First-principles data

PBEsol on rescaled r2SCAN geometries run on AuAl2 (Fm-3m), free-standing 0.47 nm diameter [110] nanowire, 4 atoms per repeat, as Al3Au (remark: partly reconstructed from the ideal cut) finished: N(EF) = 0.464 states/(eV atom)
PBEsol run on hexagonal VSi2 (P6_222, #180), randomly distributed Si vacancies, 12.2 per 100 lattice sites, or 18% of the Si sites, begun with parallel moments (remark: the lattice partly rebuilt itself on relaxing; a cell changed shape, which a film might not allow) finished: N(EF) = 0.61 states/(eV atom)
PBEsol + non-self-consistent spin-orbit coupling on rescaled r2SCAN geometries run on Al3Hf (I4/mmm), free-standing 0.23 nm thick (112) film, D022 structure, 1 atomic layer (remark: the relaxation wasn't fully converged; functionals differ widely on its moments; run without spin, though it may be magnetic) finished: N(EF) = 1.28 states/(eV atom)
r2SCAN on PBEsol geometries run on cubic Al (Fm-3m, #225), random distribution of Cu on the Al sublattice, 5.8 per 100 lattice sites finished: N(EF) = 0.33 states/(eV atom)
RPBE on rescaled r2SCAN geometries run on Cu2Al3 (P-3m1), free-standing 0.61 nm thick (11-20) film, 3 atomic layers finished: N(EF) = 0.293 states/(eV atom)
LDA on PBEsol geometries run on Ir (Fm-3m), randomly placed Mo atoms on Ir sites, 12.0 per 100 lattice sites finished: N(EF) = 0.83 states/(eV atom)
r2SCAN on PBEsol geometries run on cubic W (Im-3m, #229), random distribution of Rh on the W sublattice, 3.0 per 100 lattice sites finished: N(EF) = 0.52 states/(eV atom)
RPBE on rescaled r2SCAN geometries run on cubic HfN (Fm-3m, #225), freestanding NW (wire axis ∥ [110], D = 1.28 nm), 36 atoms per repeat, as Hf18N18 (remark: another spin state competes) finished: N(EF) = 0.293 states/(eV atom)